Computed values

r2SCAN gives Zr10C9 [#15] a Zr 4d projected DOS at the Fermi level (states/eV per Zr atom) of 0.31 and a C 2p projected DOS at the Fermi level (states/eV per C atom) of 0.11.

r2SCAN+rVV10 gives La4SiAs2Se [#10] a La 5d projected DOS at the Fermi level (states/eV per La atom) of 0.12, a La 4f projected DOS at the Fermi level (states/eV per La atom) of 0.023, a Si 3p projected DOS at the Fermi level (states/eV per Si atom) of 0.29, an As 4s projected DOS at the Fermi level (states/eV per As atom) of 0.001, an As 4p projected DOS at the Fermi level (states/eV per As atom) of 0.066 and a Se 4p projected DOS at the Fermi level (states/eV per Se atom) of 0.010.

r2SCAN predicts that GaCdRh2 [#123] has a Rh 4d projected DOS at the Fermi level (states/eV per Rh atom) of 0.49, a Cd 4d projected DOS at the Fermi level (states/eV per Cd atom) of 0.012, a Ga 4s projected DOS at the Fermi level (states/eV per Ga atom) of 0.014 and a Ga 4p projected DOS at the Fermi level (states/eV per Ga atom) of 0.12.

r2SCAN gives V6GeAs [#200] a V 3d projected DOS at the Fermi level (states/eV per V atom) of 1.19, a Ge 4s projected DOS at the Fermi level (states/eV per Ge atom) of 0.009, a Ge 4p projected DOS at the Fermi level (states/eV per Ge atom) of 0.11, an As 4s projected DOS at the Fermi level (states/eV per As atom) of 0.007 and an As 4p projected DOS at the Fermi level (states/eV per As atom) of 0.060.

r2SCAN predicts that Pt2Pd3Ni3 [#71] has a Ni 3d projected DOS at the Fermi level (states/eV per Ni atom) of 1.76, a Pd 4d projected DOS at the Fermi level (states/eV per Pd atom) of 0.74 and a Pt 5d projected DOS at the Fermi level (states/eV per Pt atom) of 0.86.

r2SCAN+rVV10 predicts that gallium bismuthide (GaBi) [#12] has a Ga 4s projected DOS at the Fermi level (states/eV per Ga atom) of 0.099, a Ga 4p projected DOS at the Fermi level (states/eV per Ga atom) of 0.21, a Bi 6s projected DOS at the Fermi level (states/eV per Bi atom) of 0.038 and a Bi 6p projected DOS at the Fermi level (states/eV per Bi atom) of 0.42.

r2SCAN predicts that Al2FeTi [#216] has a Ti 3d projected DOS at the Fermi level (states/eV per Ti atom) of 0.17, a Fe 3d projected DOS at the Fermi level (states/eV per Fe atom) of 0.24 and an Al 3p projected DOS at the Fermi level (states/eV per Al atom) of 0.063.

r2SCAN predicts that PdIrTi2 [#123] has a Ti 3d projected DOS at the Fermi level (states/eV per Ti atom) of 1.02, an Ir 5d projected DOS at the Fermi level (states/eV per Ir atom) of 0.21 and a Pd 4d projected DOS at the Fermi level (states/eV per Pd atom) of 0.13.

r2SCAN predicts that AuPdSe2 [#166] has a Pd 4d projected DOS at the Fermi level (states/eV per Pd atom) of 0.67, an Au 5d projected DOS at the Fermi level (states/eV per Au atom) of 0.083 and a Se 4p projected DOS at the Fermi level (states/eV per Se atom) of 0.49.

r2SCAN predicts that HgCaSi [#63] has a Ca 3d projected DOS at the Fermi level (states/eV per Ca atom) of 0.36, a Hg 5d projected DOS at the Fermi level (states/eV per Hg atom) of 0.010 and a Si 3p projected DOS at the Fermi level (states/eV per Si atom) of 0.24.

r2SCAN predicts that ZnAuLa [#194] has a La 5d projected DOS at the Fermi level (states/eV per La atom) of 1.03, a La 4f projected DOS at the Fermi level (states/eV per La atom) of 0.15, an Au 5d projected DOS at the Fermi level (states/eV per Au atom) of 0.053 and a Zn 3d projected DOS at the Fermi level (states/eV per Zn atom) of 0.005.

r2SCAN predicts that Cu5Pt6Cr [#71] has a Cr 3d projected DOS at the Fermi level (states/eV per Cr atom) of 1.16, a Pt 5d projected DOS at the Fermi level (states/eV per Pt atom) of 0.49 and a Cu 3d projected DOS at the Fermi level (states/eV per Cu atom) of 0.26.

r2SCAN gives Zn2Rh3Np [#164] a Np 6d projected DOS at the Fermi level (states/eV per Np atom) of 0.24, a Np 5f projected DOS at the Fermi level (states/eV per Np atom) of 1.14, a Rh 4d projected DOS at the Fermi level (states/eV per Rh atom) of 0.34 and a Zn 3d projected DOS at the Fermi level (states/eV per Zn atom) of 0.007.

r2SCAN gives YRh4Bi [F-43m] an Y 4d projected DOS at the Fermi level (states/eV per Y atom) of 0.13, a Rh 4d projected DOS at the Fermi level (states/eV per Rh atom) of 0.56, a Bi 6s projected DOS at the Fermi level (states/eV per Bi atom) of 0.035 and a Bi 6p projected DOS at the Fermi level (states/eV per Bi atom) of 0.18.

r2SCAN gives Cu3La5 [#123] a La 5d projected DOS at the Fermi level (states/eV per La atom) of 1.05, a La 4f projected DOS at the Fermi level (states/eV per La atom) of 0.12 and a Cu 3d projected DOS at the Fermi level (states/eV per Cu atom) of 0.13.

r2SCAN gives La6PtAu2N [P21/c] a La 5d projected DOS at the Fermi level (states/eV per La atom) of 0.92, a La 4f projected DOS at the Fermi level (states/eV per La atom) of 0.087, a Pt 5d projected DOS at the Fermi level (states/eV per Pt atom) of 0.12, an Au 5d projected DOS at the Fermi level (states/eV per Au atom) of 0.057 and a N 2p projected DOS at the Fermi level (states/eV per N atom) of 0.082.

r2SCAN predicts that GaNi4Ca2Ge3 [#115] has a Ca 3d projected DOS at the Fermi level (states/eV per Ca atom) of 0.40, a Ni 3d projected DOS at the Fermi level (states/eV per Ni atom) of 0.64, a Ga 4s projected DOS at the Fermi level (states/eV per Ga atom) of 0.045, a Ga 4p projected DOS at the Fermi level (states/eV per Ga atom) of 0.46, a Ge 4s projected DOS at the Fermi level (states/eV per Ge atom) of 0.041 and a Ge 4p projected DOS at the Fermi level (states/eV per Ge atom) of 0.47.

r2SCAN+rVV10 gives In4Bi3 [R-3] an In 5s projected DOS at the Fermi level (states/eV per In atom) of 0.14, an In 5p projected DOS at the Fermi level (states/eV per In atom) of 0.22, a Bi 6s projected DOS at the Fermi level (states/eV per Bi atom) of 0.034 and a Bi 6p projected DOS at the Fermi level (states/eV per Bi atom) of 0.48.

r2SCAN gives Sn2Nb4Ta5 [#2] a Ta 5d projected DOS at the Fermi level (states/eV per Ta atom) of 0.74, a Nb 4d projected DOS at the Fermi level (states/eV per Nb atom) of 0.87, a Sn 5s projected DOS at the Fermi level (states/eV per Sn atom) of 0.064 and a Sn 5p projected DOS at the Fermi level (states/eV per Sn atom) of 0.23.

r2SCAN gives CaLa2Co2 [Cmmm] a Ca 3d projected DOS at the Fermi level (states/eV per Ca atom) of 0.56, a La 5d projected DOS at the Fermi level (states/eV per La atom) of 0.55, a La 4f projected DOS at the Fermi level (states/eV per La atom) of 0.049 and a Co 3d projected DOS at the Fermi level (states/eV per Co atom) of 0.32.

r2SCAN+rVV10 gives Hg3Te2Se [#44] a Hg 5d projected DOS at the Fermi level (states/eV per Hg atom) of 0.001, a Te 5s projected DOS at the Fermi level (states/eV per Te atom) of 0.00, a Te 5p projected DOS at the Fermi level (states/eV per Te atom) of 0.011 and a Se 4p projected DOS at the Fermi level (states/eV per Se atom) of 0.007.

r2SCAN+rVV10 gives AgPSe3 [#14] an Ag 4d projected DOS at the Fermi level (states/eV per Ag atom) of 0.12, a P 3p projected DOS at the Fermi level (states/eV per P atom) of 0.017 and a Se 4p projected DOS at the Fermi level (states/eV per Se atom) of 0.26.

r2SCAN+rVV10 gives EuSnP [P4/nmm] a Eu 5d projected DOS at the Fermi level (states/eV per Eu atom) of 0.15, a Eu 4f projected DOS at the Fermi level (states/eV per Eu atom) of 1.08, a Sn 5s projected DOS at the Fermi level (states/eV per Sn atom) of 0.047, a Sn 5p projected DOS at the Fermi level (states/eV per Sn atom) of 0.25 and a P 3p projected DOS at the Fermi level (states/eV per P atom) of 0.19.

r2SCAN+rVV10 gives Nb4HfCo2Se12 [#12] a Co 3d projected DOS at the Fermi level (states/eV per Co atom) of 0.13, a Hf 5d projected DOS at the Fermi level (states/eV per Hf atom) of 0.46, a Nb 4d projected DOS at the Fermi level (states/eV per Nb atom) of 0.35 and a Se 4p projected DOS at the Fermi level (states/eV per Se atom) of 0.064.